Relaxed structures from a DFT study of a Si vacancy near the interface of SiO2 on 4H-SiC(11-20)

They can include metastable forms and reference structures, such as a clean host or a free molecule. Learned potentials proposed many of the starting structures, and made any amorphous part.

A periodic cell (C80H4O57Si105, charge -2, net moment 2 μB), relaxed in HSE06:
246
Lattice="10.6618 0 0 0 10.0772 0 0.455 0.5969 26.1351" pbc="T T T"
C 8.102 2.115 0.535
Si 2.799 0.15 0.641
C 2.823 2.074 0.592
C 6.413 9.52 0.618
Si 8.114 0.209 0.734
Si 4.569 5.185 0.738
C 4.548 7.075 0.664
C 10.048 7.22 0.747
Si 6.343 7.62 0.675
Si 1.021 2.635 0.788
Si 6.326 2.727 0.785
C 0.933 4.53 0.785
C 6.333 4.597 0.814
Si 9.919 5.349 0.804
C 1.076 9.513 0.76
Si 1.172 7.668 0.908
Si 5.447 0.147 2.175
Si 0.125 0.169 2.24
Si 3.697 2.666 2.202
Si 9.017 2.729 2.159
C 3.682 4.549 2.244
C 7.271 7.105 2.217
Si 9.043 7.769 2.249
C 3.672 9.613 2.2
C 9.014 9.657 2.235
C 5.46 2.034 2.259
C 0.116 2.052 2.268
C 9.024 4.619 2.269
Si 1.91 5.157 2.305
Si 7.246 5.221 2.315
Si 3.719 7.708 2.267
C 1.983 7.029 2.379
C 2.79 2.056 3.741
C 8.131 2.086 3.724
C 6.356 9.61 3.721
Si 2.8 0.166 3.763
Si 8.123 0.195 3.773
Si 1.011 2.68 3.809
Si 6.346 2.689 3.8
C 1.008 4.56 3.817
C 6.357 4.574 3.786
Si 4.586 5.19 3.8
Si 9.903 5.209 3.819
C 4.614 7.095 3.775
C 9.914 7.113 3.784
Si 1.033 7.716 3.837
Si 6.381 7.726 3.775
C 1.026 9.606 3.767
Si 0.13 0.167 5.32
Si 5.461 0.172 5.289
C 5.461 2.046 5.31
C 0.127 2.056 5.329
Si 3.695 2.69 5.302
Si 9.012 2.697 5.309
C 3.673 4.576 5.311
C 9.016 4.579 5.324
Si 1.919 5.197 5.342
C 1.921 7.095 5.346
C 7.254 7.1 5.298
Si 3.701 7.715 5.32
Si 9.015 7.729 5.325
C 3.686 9.606 5.29
C 9.013 9.622 5.3
Si 7.22 5.191 5.375
Si 2.803 0.167 6.841
Si 8.118 0.175 6.846
C 2.798 2.06 6.833
C 8.122 2.062 6.835
C 6.313 4.554 6.766
C 4.581 7.095 6.837
C 9.919 7.105 6.847
Si 6.355 7.705 6.837
C 1.025 9.61 6.848
C 6.345 9.615 6.82
Si 1.022 2.689 6.871
Si 6.353 2.753 6.866
C 1.032 4.576 6.864
Si 4.636 5.188 6.864
Si 9.9 5.21 6.856
Si 1.031 7.72 6.872
C 5.465 2.067 8.394
C 10.795 2.055 8.405
Si 3.699 2.693 8.376
Si 8.997 2.687 8.386
C 9.202 4.513 8.394
C 3.697 4.573 8.391
Si 1.93 5.199 8.407
C 1.922 7.099 8.399
C 7.255 7.291 8.374
Si 3.705 7.714 8.376
Si 9.032 7.719 8.386
C 3.688 9.608 8.375
C 9.024 9.623 8.378
Si 10.794 10.249 8.39
Si 5.468 10.255 8.377
C 2.789 2.056 9.903
C 8.116 2.059 9.925
Si 1.017 2.692 9.945
Si 6.348 2.751 9.932
Si 4.644 5.184 9.92
Si 9.905 5.209 9.932
C 4.588 7.09 9.901
C 9.926 7.102 9.925
Si 1.033 7.722 9.93
Si 6.364 7.699 9.918
C 1.017 9.616 9.93
C 6.34 9.613 9.924
Si 2.796 10.242 9.911
Si 8.113 10.248 9.911
C 1.037 4.578 9.954
C 6.32 4.55 10.05
Si 3.676 2.686 11.428
Si 8.996 2.695 11.448
Si 7.236 5.189 11.436
Si 3.706 7.704 11.416
C 9.006 9.619 11.449
Si 5.44 10.254 11.449
C 5.439 2.049 11.488
C 10.77 2.078 11.509
C 3.681 4.564 11.468
C 9.033 4.577 11.468
Si 1.934 5.203 11.48
C 1.929 7.1 11.463
C 7.282 7.099 11.453
Si 9.041 7.73 11.45
C 3.675 9.595 11.453
Si 10.779 10.258 11.462
C 2.729 2.033 12.912
C 4.653 7.031 12.896
Si 6.387 7.733 12.944
C 8.08 2.046 12.992
Si 6.322 2.692 13.023
Si 4.606 5.15 12.989
Si 9.941 5.228 12.964
C 9.953 7.112 13.002
Si 1.07 7.742 12.998
C 0.997 9.619 13.004
C 6.304 9.623 12.987
Si 2.765 10.232 12.974
Si 8.08 10.226 12.971
Si 1.013 2.724 13.051
C 1.071 4.622 13.058
C 6.384 4.57 13.064
Si 3.568 2.598 14.422
Si 8.97 2.734 14.429
Si 3.86 7.682 14.38
C 9.034 4.614 14.487
Si 7.275 5.299 14.512
C 2.076 7.21 14.526
C 7.26 7.162 14.508
Si 9.018 7.702 14.514
C 3.714 9.524 14.475
C 8.985 9.558 14.458
Si 10.692 10.219 14.493
C 5.354 2.044 14.559
C 10.715 2.04 14.585
C 3.722 4.502 14.588
Si 1.991 5.326 14.586
Si 5.444 10.226 14.559
H 8.489 9.938 15.358
H 2.886 2.094 15.632
O 4.751 7.279 15.733
O 0.966 5.075 15.83
O 3.053 9.49 15.785
O 6.19 9.477 15.83
O 5.493 2.706 15.851
O 6.43 5.037 15.9
Si 10.02 5.322 15.899
O 9.698 6.929 15.85
Si 1.783 8.419 15.933
O 0.556 9.471 15.854
O 8.458 2.347 15.965
O 0.338 2.44 15.976
Si 4.993 4.288 15.968
Si 6.288 7.832 15.954
Si 9.693 2.825 16.92
O 9.617 4.439 17.217
O 1.667 7.643 17.344
O 4.35 4.587 17.418
O 6.918 7.521 17.432
O 9.695 2.095 18.333
Si 1.719 7.811 18.935
Si 7.147 8.142 18.911
Si 4.545 4.277 18.972
O 8.59 8.89 18.992
O 3.294 8.046 19.241
O 5.843 9.075 19.172
O 4.02 2.808 19.303
O 6.103 4.342 19.371
O 0.614 8.926 19.354
O 3.686 10.438 19.635
O 1.387 6.489 19.823
Si 9.321 2.141 19.893
O 3.72 5.313 19.873
Si 4.391 9.036 19.869
Si 9.824 9.23 20.003
O 7.773 2.488 20.137
O 7.183 7.096 20.136
Si 3.308 1.757 20.263
O 1.723 2.023 20.27
O 9.683 0.687 20.448
Si 6.872 3.716 20.648
O 10.172 3.222 20.733
Si 2.456 5.722 20.777
Si 0.989 3.005 21.322
O 7.729 4.891 21.327
O 1.731 4.433 21.404
O 9.732 8.444 21.402
O 4.578 8.67 21.43
Si 7.169 6.377 21.582
O 3.74 1.787 21.814
O 5.821 3.247 21.756
O 3.018 6.626 22.001
O 5.653 6.389 22.16
Si 4.399 7.385 22.395
Si 5.016 2.221 22.687
O 8.111 7.032 22.713
O 1.015 2.328 22.796
Si 8.992 8.378 22.83
O 5.922 0.946 23.009
O 7.994 9.599 23.14
O 4.383 7.893 23.917
Si 7.209 0.678 23.955
O 8.095 2.036 23.951
O 4.535 2.921 24.041
O 10.13 8.294 23.977
O 10.047 3.774 24.069
Si 0.864 3.144 24.186
O 2.232 4.023 24.352
O 7.608 4.565 24.445
Si 8.654 3.311 24.785
Si 3.641 3.666 25.149
Si 3.955 8.347 25.402
Si 10.297 8.979 25.431
O 6.486 10.476 25.398
O 4.317 5.094 25.544
Si 7.769 5.791 25.527
O 7.446 7.411 25.471
O 3.867 9.984 25.494
O 9.139 10.11 25.537
O 0.769 2.454 25.645
O 0.956 9.959 25.551
H 6.022 2.894 25.742
O 9.379 5.649 25.694
O 2.465 7.747 25.713
H 1.916 5.526 26.053

A periodic cell (C80H4O57Si105, charge -3, net moment 1 μB), relaxed in HSE06:
246
Lattice="10.6618 0 0 0 10.0772 0 0.455 0.5969 26.1351" pbc="T T T"
C 8.101 2.114 0.536
Si 2.798 0.147 0.647
C 2.821 2.072 0.593
C 6.412 9.517 0.622
Si 8.113 0.206 0.74
Si 4.568 5.183 0.744
C 4.549 7.073 0.665
C 10.047 7.218 0.748
Si 6.344 7.617 0.684
Si 1.019 2.634 0.796
Si 6.324 2.726 0.791
C 0.931 4.529 0.787
C 6.332 4.595 0.816
Si 9.917 5.346 0.812
C 1.075 9.511 0.762
Si 1.172 7.666 0.914
Si 5.448 0.144 2.184
Si 0.125 0.166 2.248
Si 3.696 2.664 2.21
Si 9.014 2.727 2.169
C 3.68 4.546 2.245
C 7.271 7.102 2.22
C 3.672 9.61 2.201
C 9.014 9.655 2.235
C 0.114 2.05 2.27
C 5.458 2.031 2.259
C 9.022 4.617 2.272
Si 1.909 5.154 2.312
Si 7.244 5.219 2.324
Si 3.721 7.706 2.276
Si 9.042 7.766 2.258
C 1.983 7.026 2.38
C 2.786 2.053 3.741
C 8.128 2.083 3.725
C 6.357 9.604 3.72
Si 2.799 0.162 3.771
Si 8.121 0.191 3.782
Si 1.009 2.678 3.816
Si 6.342 2.688 3.808
C 1.004 4.558 3.818
C 6.356 4.572 3.787
Si 4.587 5.187 3.809
Si 9.899 5.208 3.828
C 4.615 7.091 3.778
C 9.915 7.111 3.785
Si 1.033 7.713 3.846
Si 6.385 7.72 3.793
C 1.025 9.604 3.769
Si 0.127 0.164 5.327
Si 5.461 0.166 5.296
C 5.453 2.034 5.301
C 0.125 2.054 5.33
Si 3.696 2.69 5.305
Si 9.008 2.697 5.318
C 3.668 4.574 5.31
C 9.014 4.577 5.328
Si 1.919 5.198 5.347
C 1.925 7.094 5.348
C 7.255 7.094 5.306
Si 3.71 7.709 5.334
Si 9.011 7.723 5.337
C 3.686 9.6 5.29
C 9.013 9.619 5.301
Si 7.213 5.186 5.397
Si 2.805 0.164 6.844
C 2.797 2.057 6.832
C 8.12 2.058 6.834
C 6.299 4.52 6.757
C 4.594 7.09 6.842
C 9.921 7.11 6.849
C 1.028 9.611 6.849
C 6.341 9.617 6.811
Si 8.115 0.17 6.855
Si 1.022 2.692 6.874
Si 6.345 2.743 6.865
C 1.03 4.578 6.863
Si 4.647 5.181 6.87
Si 9.897 5.221 6.862
Si 1.026 7.72 6.878
Si 6.393 7.695 6.896
C 5.46 2.055 8.394
C 10.798 2.062 8.405
Si 3.701 2.69 8.376
Si 8.992 2.686 8.386
C 9.211 4.509 8.394
C 3.695 4.568 8.391
Si 1.932 5.2 8.407
C 1.924 7.099 8.399
C 7.276 7.23 8.373
Si 3.714 7.705 8.375
Si 8.977 7.718 8.385
C 3.689 9.602 8.374
C 9.042 9.635 8.377
Si 5.473 10.246 8.377
Si 10.793 10.255 8.39
C 2.788 2.053 9.903
C 8.114 2.056 9.925
Si 1.018 2.696 9.942
Si 6.341 2.742 9.933
Si 4.655 5.179 9.914
Si 9.903 5.22 9.927
C 4.6 7.085 9.896
C 9.928 7.107 9.92
Si 1.029 7.723 9.924
Si 6.402 7.689 9.858
C 1.02 9.617 9.929
C 6.336 9.616 9.932
Si 2.798 10.238 9.908
Si 8.111 10.243 9.901
C 1.036 4.58 9.955
C 6.308 4.519 10.058
Si 3.678 2.685 11.425
Si 8.993 2.695 11.44
Si 7.231 5.186 11.415
C 7.284 7.094 11.443
Si 3.716 7.699 11.402
Si 9.039 7.726 11.437
C 9.007 9.616 11.446
Si 5.441 10.249 11.443
C 5.432 2.039 11.496
C 10.768 2.077 11.508
C 3.677 4.563 11.468
C 9.032 4.575 11.464
Si 1.935 5.204 11.475
C 1.932 7.1 11.459
C 3.675 9.589 11.452
Si 10.777 10.256 11.455
C 2.726 2.03 12.911
C 4.655 7.028 12.892
Si 6.391 7.728 12.925
C 8.078 2.043 12.99
Si 1.011 2.723 13.044
Si 6.318 2.691 13.016
Si 4.607 5.148 12.979
Si 9.938 5.227 12.955
C 9.954 7.11 13
Si 1.071 7.74 12.989
C 0.997 9.618 13.003
C 6.306 9.617 12.986
Si 2.767 10.229 12.967
Si 8.08 10.223 12.962
C 1.068 4.62 13.057
C 6.383 4.567 13.064
Si 3.567 2.596 14.416
Si 8.967 2.732 14.421
Si 3.862 7.68 14.37
C 9.033 4.612 14.485
Si 7.273 5.298 14.504
C 2.077 7.208 14.523
C 7.26 7.16 14.502
Si 9.018 7.7 14.504
C 3.716 9.522 14.471
C 8.985 9.556 14.454
Si 5.446 10.223 14.55
Si 10.691 10.216 14.486
C 5.353 2.042 14.557
C 10.712 2.038 14.581
C 3.721 4.5 14.585
Si 1.989 5.324 14.579
H 8.488 9.935 15.353
H 2.889 2.096 15.631
O 4.75 7.279 15.731
O 0.966 5.077 15.829
O 3.054 9.49 15.783
O 6.189 9.477 15.83
O 5.495 2.705 15.851
O 6.431 5.04 15.901
Si 10.019 5.324 15.889
O 9.695 6.93 15.85
Si 6.288 7.831 15.94
Si 1.784 8.42 15.921
O 0.557 9.472 15.853
O 8.457 2.348 15.965
O 0.338 2.438 15.975
Si 4.995 4.287 15.957
Si 9.693 2.829 16.911
O 9.62 4.441 17.215
O 1.67 7.649 17.341
O 4.354 4.584 17.414
O 6.914 7.524 17.43
O 9.693 2.102 18.33
Si 1.719 7.813 18.928
Si 7.145 8.142 18.904
Si 4.548 4.279 18.964
O 8.589 8.892 18.994
O 3.292 8.048 19.246
O 5.845 9.078 19.177
O 4.022 2.811 19.308
O 6.104 4.343 19.374
O 0.614 8.927 19.355
O 3.688 10.441 19.637
O 1.388 6.492 19.819
Si 9.324 2.146 19.887
O 3.723 5.316 19.867
Si 4.392 9.037 19.871
Si 9.824 9.232 20.002
O 7.776 2.492 20.141
O 7.181 7.095 20.131
Si 3.311 1.76 20.266
O 1.726 2.024 20.274
O 9.684 0.692 20.443
O 10.175 3.225 20.731
Si 6.872 3.718 20.65
Si 2.459 5.725 20.771
Si 0.991 3.008 21.323
O 7.728 4.895 21.328
O 1.734 4.436 21.398
O 9.735 8.451 21.404
O 4.577 8.674 21.432
Si 7.168 6.381 21.579
O 3.744 1.787 21.815
O 5.822 3.249 21.759
O 3.02 6.628 21.996
O 5.653 6.394 22.157
Si 4.397 7.389 22.398
Si 5.018 2.223 22.693
O 8.111 7.039 22.706
O 1.016 2.333 22.796
Si 8.993 8.384 22.832
O 5.925 0.949 23.012
O 7.994 9.605 23.135
O 4.379 7.893 23.919
Si 7.213 0.681 23.962
O 8.096 2.04 23.95
O 4.531 2.924 24.041
O 10.13 8.298 23.978
O 10.046 3.774 24.067
Si 0.865 3.147 24.191
O 2.234 4.024 24.349
O 7.611 4.568 24.445
Si 8.654 3.313 24.794
Si 3.639 3.666 25.157
Si 3.955 8.346 25.411
Si 10.295 8.979 25.439
O 6.486 10.474 25.398
O 4.317 5.094 25.544
Si 7.768 5.79 25.535
O 7.446 7.41 25.472
O 3.866 9.983 25.494
O 9.133 10.11 25.535
O 0.77 2.455 25.645
O 0.952 9.96 25.553
H 6.024 2.897 25.742
O 9.379 5.645 25.696
O 2.462 7.748 25.713
H 1.914 5.525 26.056

A periodic cell (C80H4O57Si105, charge -4), relaxed in HSE06:
246
Lattice="10.6618 0 0 0 10.0772 0 0.455 0.5969 26.1351" pbc="T T T"
C 8.102 2.114 0.535
C 2.821 2.071 0.593
C 6.413 9.516 0.625
Si 2.799 0.145 0.651
Si 8.114 0.205 0.745
Si 4.569 5.182 0.748
C 4.55 7.072 0.665
C 10.047 7.217 0.749
Si 6.346 7.616 0.689
Si 1.019 2.634 0.802
Si 6.325 2.725 0.795
C 0.932 4.527 0.786
C 6.333 4.595 0.816
Si 9.917 5.344 0.819
C 1.076 9.51 0.763
Si 1.172 7.665 0.918
Si 5.449 0.143 2.19
Si 3.697 2.664 2.215
Si 9.015 2.727 2.178
C 3.681 4.546 2.243
C 7.272 7.101 2.22
C 3.672 9.609 2.201
C 9.015 9.652 2.235
Si 0.125 0.164 2.253
C 0.114 2.047 2.27
C 5.459 2.03 2.258
C 9.024 4.616 2.274
Si 1.909 5.152 2.318
Si 7.246 5.217 2.329
Si 3.721 7.704 2.281
Si 9.043 7.763 2.266
C 1.984 7.025 2.38
C 2.786 2.052 3.739
C 8.129 2.08 3.724
C 6.358 9.603 3.719
Si 2.798 0.162 3.775
Si 8.123 0.19 3.789
Si 1.008 2.678 3.823
Si 6.345 2.69 3.813
C 1.002 4.556 3.815
C 6.36 4.572 3.786
Si 4.591 5.186 3.814
Si 9.897 5.204 3.844
C 4.616 7.091 3.777
C 9.914 7.108 3.786
Si 6.386 7.718 3.8
C 1.025 9.602 3.768
Si 1.031 7.71 3.851
Si 0.126 0.163 5.334
Si 5.461 0.17 5.298
C 5.454 2.036 5.299
C 0.126 2.051 5.331
Si 3.698 2.692 5.309
Si 9.008 2.701 5.33
C 3.665 4.575 5.3
C 9.016 4.574 5.336
C 1.923 7.091 5.346
C 7.254 7.094 5.309
Si 3.705 7.709 5.337
C 3.686 9.599 5.288
C 9.013 9.615 5.302
Si 1.919 5.192 5.35
Si 7.219 5.185 5.413
Si 9.013 7.715 5.351
C 6.276 4.521 6.746
Si 2.803 0.163 6.846
C 2.8 2.054 6.83
C 8.124 2.061 6.838
C 4.586 7.091 6.84
C 1.029 9.602 6.847
C 6.34 9.623 6.807
Si 8.117 0.177 6.862
Si 1.023 2.695 6.883
Si 6.353 2.749 6.871
C 1.043 4.576 6.851
Si 4.638 5.181 6.869
Si 9.885 5.186 6.922
C 9.92 7.097 6.852
Si 1.017 7.71 6.88
Si 6.385 7.7 6.9
C 10.806 2.042 8.405
C 5.461 2.056 8.394
Si 3.703 2.691 8.377
Si 9.012 2.756 8.386
C 9.162 4.527 8.393
C 3.691 4.567 8.391
Si 1.925 5.19 8.407
C 1.922 7.094 8.398
C 7.253 7.25 8.373
Si 3.708 7.703 8.375
Si 8.967 7.699 8.385
C 3.689 9.601 8.374
C 9.042 9.626 8.376
Si 5.474 10.248 8.377
Si 10.793 10.252 8.39
C 2.792 2.05 9.905
C 8.118 2.059 9.92
Si 1.018 2.699 9.932
Si 6.349 2.748 9.928
Si 4.646 5.179 9.916
Si 9.888 5.185 9.867
C 4.592 7.086 9.897
C 9.926 7.095 9.916
Si 1.02 7.713 9.921
Si 6.393 7.693 9.853
C 1.021 9.608 9.931
C 6.334 9.621 9.936
Si 2.795 10.237 9.906
Si 8.113 10.25 9.893
C 1.046 4.579 9.967
C 6.285 4.52 10.071
Si 3.679 2.687 11.423
Si 8.992 2.698 11.429
Si 7.236 5.185 11.4
C 7.283 7.094 11.44
Si 3.71 7.698 11.399
Si 9.04 7.718 11.423
C 9.007 9.612 11.443
Si 5.441 10.253 11.441
Si 10.776 10.254 11.449
C 5.431 2.04 11.499
C 10.768 2.074 11.507
C 3.672 4.563 11.477
C 9.033 4.572 11.456
Si 1.933 5.199 11.472
C 1.93 7.096 11.461
C 3.675 9.589 11.453
C 2.725 2.029 12.912
Si 9.934 5.222 12.94
C 4.655 7.027 12.892
Si 6.391 7.727 12.918
C 8.077 2.04 12.99
Si 1.009 2.722 13.037
Si 6.32 2.691 13.012
Si 4.611 5.147 12.973
C 9.953 7.106 12.998
Si 1.067 7.738 12.982
C 0.997 9.615 13.004
C 6.307 9.616 12.986
Si 2.766 10.228 12.963
Si 8.081 10.221 12.954
C 1.065 4.618 13.06
C 6.385 4.566 13.068
Si 3.567 2.596 14.413
Si 8.966 2.73 14.415
Si 3.862 7.679 14.365
C 9.033 4.61 14.484
Si 7.274 5.295 14.501
C 2.077 7.207 14.522
C 7.26 7.159 14.501
Si 9.019 7.698 14.496
C 3.718 9.52 14.47
C 8.984 9.553 14.452
Si 5.447 10.223 14.544
Si 10.69 10.215 14.481
C 5.353 2.042 14.557
C 10.711 2.036 14.579
C 3.72 4.501 14.586
Si 1.987 5.321 14.573
H 8.486 9.933 15.349
H 2.894 2.1 15.633
O 4.749 7.281 15.734
O 0.968 5.08 15.833
O 3.053 9.49 15.784
O 6.187 9.477 15.832
O 5.498 2.707 15.853
Si 4.997 4.288 15.948
O 6.432 5.044 15.906
Si 10.02 5.325 15.881
O 9.694 6.93 15.85
Si 6.287 7.832 15.932
Si 1.783 8.421 15.911
O 0.556 9.474 15.854
O 8.457 2.349 15.966
O 0.34 2.437 15.977
Si 9.694 2.834 16.903
O 9.623 4.445 17.214
O 1.671 7.654 17.339
O 4.357 4.584 17.413
O 6.91 7.529 17.43
O 9.693 2.109 18.329
Si 1.722 7.814 18.922
Si 7.145 8.146 18.899
Si 4.553 4.277 18.959
O 8.589 8.896 18.998
O 3.296 8.044 19.249
O 5.846 9.085 19.183
O 4.037 2.804 19.307
O 6.107 4.345 19.376
O 0.618 8.927 19.359
O 3.678 10.437 19.638
O 1.391 6.492 19.815
Si 9.327 2.15 19.884
O 3.723 5.305 19.869
Si 4.391 9.038 19.871
Si 9.827 9.236 20.003
O 7.779 2.494 20.147
O 7.181 7.099 20.129
Si 3.317 1.761 20.266
O 1.733 2.036 20.274
O 9.69 0.696 20.44
O 10.178 3.228 20.731
Si 6.874 3.721 20.653
Si 2.461 5.727 20.768
Si 0.993 3.013 21.326
O 7.73 4.9 21.327
O 1.731 4.443 21.401
O 9.739 8.457 21.405
O 4.576 8.678 21.433
Si 7.169 6.387 21.577
O 3.752 1.785 21.814
O 5.824 3.253 21.761
O 3.022 6.631 21.991
O 5.654 6.399 22.154
Si 4.398 7.393 22.401
Si 5.022 2.225 22.697
O 8.113 7.045 22.701
O 1.02 2.335 22.796
Si 8.995 8.389 22.835
O 5.933 0.954 23.012
O 7.996 9.61 23.131
O 8.1 2.045 23.948
O 4.377 7.896 23.919
Si 7.219 0.685 23.968
O 4.529 2.925 24.04
O 10.131 8.302 23.979
O 10.048 3.773 24.063
Si 0.867 3.15 24.195
O 2.237 4.025 24.344
O 7.616 4.572 24.442
Si 8.656 3.315 24.8
Si 3.639 3.666 25.163
Si 3.955 8.347 25.417
Si 10.293 8.979 25.446
O 6.488 10.474 25.398
O 4.319 5.095 25.54
Si 7.77 5.79 25.541
O 7.448 7.41 25.47
O 3.866 9.984 25.492
O 9.13 10.11 25.532
O 0.772 2.457 25.644
O 0.949 9.962 25.553
H 6.031 2.901 25.739
O 9.382 5.644 25.697
O 2.461 7.75 25.71
H 1.915 5.524 26.055

A periodic cell (C80H4O57Si105, net moment 2 μB), relaxed in HSE06:
246
Lattice="10.6618 0 0 0 10.0772 0 0.455 0.5969 26.1351" pbc="T T T"
Si 2.784 0.152 0.646
C 2.813 2.078 0.612
C 8.088 2.117 0.568
C 6.401 9.52 0.65
C 4.533 7.077 0.69
Si 6.325 7.621 0.723
Si 8.101 0.212 0.754
Si 1.01 2.637 0.795
Si 6.317 2.729 0.818
C 0.921 4.533 0.822
Si 4.559 5.19 0.773
Si 9.908 5.354 0.839
C 10.028 7.223 0.781
C 1.06 9.515 0.775
C 6.324 4.599 0.894
Si 1.156 7.671 0.922
Si 5.432 0.147 2.194
Si 0.109 0.172 2.248
Si 3.682 2.667 2.215
Si 9.005 2.73 2.172
C 3.656 9.618 2.219
C 5.446 2.038 2.298
C 0.103 2.056 2.285
C 3.672 4.552 2.287
C 9.013 4.621 2.318
Si 1.899 5.163 2.329
C 7.25 7.11 2.294
Si 3.7 7.714 2.278
Si 9.026 7.774 2.279
C 8.997 9.66 2.263
Si 7.237 5.228 2.389
C 1.963 7.034 2.406
C 8.113 2.09 3.747
Si 2.781 0.168 3.767
Si 8.108 0.197 3.786
C 2.775 2.061 3.762
Si 0.996 2.681 3.817
Si 6.334 2.689 3.822
Si 4.561 5.201 3.83
Si 9.898 5.216 3.848
C 4.59 7.099 3.805
C 9.887 7.117 3.829
Si 6.354 7.733 3.843
C 1.009 9.61 3.784
C 6.338 9.616 3.757
C 1.006 4.562 3.856
C 6.334 4.581 3.907
Si 1.008 7.721 3.852
Si 0.113 0.169 5.323
Si 5.443 0.176 5.299
C 0.106 2.059 5.34
C 5.442 2.069 5.34
Si 3.666 2.686 5.313
Si 8.998 2.693 5.311
Si 3.666 7.722 5.322
C 3.67 9.613 5.305
C 8.996 9.625 5.319
C 3.688 4.574 5.369
C 9 4.58 5.357
Si 1.889 5.206 5.382
Si 7.24 5.213 5.448
C 1.885 7.099 5.373
C 7.226 7.11 5.431
Si 8.993 7.739 5.366
Si 2.778 0.167 6.841
Si 8.113 0.176 6.849
C 2.768 2.062 6.839
C 8.109 2.058 6.845
C 4.54 7.09 6.841
C 6.333 9.645 6.837
Si 0.991 2.692 6.874
Si 6.34 2.676 6.882
C 0.96 4.58 6.904
Si 4.606 5.202 6.909
Si 9.822 5.212 6.905
C 9.857 7.108 6.905
Si 0.993 7.727 6.896
C 1.002 9.615 6.857
Si 6.274 7.773 6.955
C 6.442 4.582 7.063
C 5.433 2.058 8.392
C 10.769 2.076 8.408
Si 3.662 2.682 8.371
Si 8.982 2.679 8.388
C 3.665 4.565 8.386
C 8.796 4.584 8.398
C 7.232 4.753 8.401
Si 1.893 5.206 8.405
C 1.909 7.099 8.399
Si 3.677 7.719 8.368
C 3.674 9.609 8.368
C 9.018 9.649 8.38
Si 5.443 10.258 8.368
Si 10.787 10.26 8.39
Si 9.022 7.775 8.47
C 6.458 4.565 9.738
Si 6.447 7.742 9.686
C 4.643 7.086 9.836
C 2.774 2.053 9.891
C 8.116 2.055 9.924
Si 1.002 2.689 9.943
Si 6.348 2.667 9.909
C 0.99 4.573 9.916
Si 4.636 5.198 9.855
Si 9.857 5.205 9.895
C 9.956 7.094 9.933
Si 1.047 7.727 9.928
C 1.013 9.619 9.92
C 6.362 9.622 9.868
Si 2.788 10.24 9.903
Si 8.126 10.252 9.909
C 7.298 7.096 11.312
C 5.45 2.056 11.449
Si 3.677 2.674 11.404
Si 9.006 2.685 11.45
C 3.73 4.556 11.401
C 9.042 4.568 11.437
Si 1.943 5.207 11.433
Si 7.281 5.204 11.35
C 1.969 7.099 11.432
Si 3.75 7.702 11.378
Si 9.063 7.729 11.435
C 3.695 9.593 11.421
C 9.016 9.615 11.434
Si 5.457 10.236 11.411
C 10.773 2.074 11.5
Si 10.788 10.254 11.459
C 2.745 2.028 12.882
C 6.393 4.567 12.919
Si 9.971 5.226 12.932
C 4.675 7.028 12.851
Si 6.403 7.729 12.858
C 6.321 9.619 12.937
C 8.091 2.039 12.974
Si 1.029 2.719 13.04
Si 6.341 2.683 12.993
C 1.105 4.617 13.011
Si 4.615 5.153 12.95
C 9.978 7.108 12.97
Si 1.101 7.738 12.98
C 1.016 9.614 12.982
Si 2.783 10.224 12.957
Si 8.096 10.22 12.96
Si 3.885 7.677 14.35
Si 3.584 2.591 14.398
Si 8.989 2.726 14.414
C 9.053 4.605 14.433
Si 7.305 5.298 14.408
C 7.282 7.156 14.42
C 3.733 9.519 14.449
C 9.004 9.553 14.438
C 5.372 2.04 14.524
C 3.744 4.493 14.543
C 2.102 7.203 14.501
Si 9.041 7.697 14.483
Si 5.463 10.214 14.528
Si 10.714 10.213 14.482
C 10.736 2.036 14.57
Si 2.012 5.324 14.557
H 8.514 9.924 15.345
H 2.893 2.086 15.6
O 4.786 7.26 15.682
O 5.485 2.682 15.825
O 6.448 4.997 15.765
O 0.971 5.06 15.777
O 9.705 6.92 15.812
O 0.583 9.459 15.828
O 3.082 9.475 15.758
O 6.226 9.46 15.775
O 8.469 2.345 15.938
Si 5.011 4.273 15.941
Si 10.027 5.315 15.868
Si 6.32 7.816 15.911
Si 1.81 8.407 15.929
O 0.347 2.433 15.957
Si 9.7 2.817 16.911
O 9.619 4.435 17.176
O 1.682 7.631 17.33
O 4.408 4.598 17.39
O 6.954 7.495 17.378
O 9.697 2.098 18.321
Si 1.704 7.814 18.931
Si 7.151 8.1 18.885
Si 4.549 4.305 18.964
O 8.579 8.87 18.978
O 5.834 9.008 19.125
O 3.257 8.109 19.245
O 3.934 2.875 19.3
O 0.582 8.913 19.326
O 6.103 4.317 19.375
O 3.802 10.492 19.629
O 3.751 5.393 19.825
O 1.387 6.485 19.81
Si 9.328 2.14 19.888
Si 4.404 9.044 19.865
Si 9.804 9.222 19.997
O 7.782 2.489 20.133
O 7.19 7.055 20.111
Si 3.312 1.771 20.266
O 1.713 1.952 20.29
O 9.671 0.681 20.431
O 10.191 3.22 20.718
Si 6.877 3.706 20.656
Si 2.474 5.726 20.751
Si 1.006 2.99 21.308
O 1.791 4.399 21.348
O 7.728 4.881 21.343
O 9.717 8.456 21.409
O 4.586 8.671 21.425
Si 7.165 6.369 21.575
O 3.728 1.818 21.822
O 5.837 3.23 21.771
O 3.016 6.622 21.992
O 5.65 6.389 22.156
Si 4.395 7.384 22.387
Si 5.005 2.228 22.699
O 8.092 7.038 22.714
O 1.009 2.357 22.805
Si 8.975 8.381 22.834
O 5.886 0.939 23.049
O 7.98 9.6 23.172
O 4.368 7.883 23.923
Si 7.181 0.672 23.977
O 8.062 2.035 23.993
O 10.105 8.286 23.997
O 4.529 2.94 24.056
O 10.023 3.778 24.096
Si 0.848 3.158 24.194
O 2.213 4.043 24.387
O 7.576 4.566 24.51
Si 8.633 3.31 24.806
Si 3.63 3.677 25.157
Si 3.942 8.341 25.403
Si 10.279 8.976 25.442
O 6.469 10.464 25.433
O 7.445 7.407 25.54
O 3.853 9.978 25.512
O 4.313 5.095 25.587
Si 7.76 5.788 25.586
O 0.945 9.947 25.57
O 9.13 10.112 25.57
O 0.758 2.459 25.657
O 9.367 5.635 25.742
O 2.455 7.74 25.742
H 5.998 2.9 25.784
H 1.896 5.535 26.087
